Calculated properties

The (001) surface of PbBiO(AsO4) (space group C2/m) (ending in O over As) was studied in r2SCAN meta-GGA, where its E − E_VBM of occupied surface states equals 0.13 eV and its mean of the two principal surface stresses (tension positive) equals 0.2 N/m. Nb(W) in Sr₃W₂O₉ (space group C2/c, No. 15) was studied in r2SCAN with HSE06 band edges (remark: further charges may be stable), where its unpaired electron number in the q = +2 state equals 1, its unpaired electron number in the q = 0 state equals 1 and its unpaired electron number in the q = -1 state equals 0.00. The (201̄) facet of YAM (Y₄Al₂O₉) (terminated by half a plane of AlO₂, with half a plane of Y₄O₅, half a plane of AlO₂ and AlO₂ beneath, from the bulk band edges) was studied in HSE06 hybrid DFT, where its electron affinity (EA) equals 0.91 eV. The (100) facet of MgZn₂S₃ (space group Imm2, No. 44) (MgZn₂S₃-terminated, with MgZn₂S₃ beneath, from the bulk band edges) was studied in r2SCAN meta-GGA, where its VBM depth below vacuum equals 6.44 eV.